Computed values

At the PBE0@PBE level, Cs2NaAlCl6 (Fm-3m) shows a calculated lowest direct band-gap energy E_dir of 6.344 eV. At the PET-OMat-S (machine-learned potential) level, O2Ti (Pnma, #62) (+0.75% shear strain between [100] and [001]) shows a lowest zone-center optical phonon frequency (negative if imaginary) of 24.64 cm⁻¹. According to LDA, SSeZn2 (P3m1, #156) has a lattice parameter a of 3.843 Å, a c of 12.60 Å, a crystal density of 4.981 g/cm³ and a ⟨dNN⟩ of 2.336 Å. According to PBEsol, LaTaO4 (P21) has a bulk modulus of 163 GPa.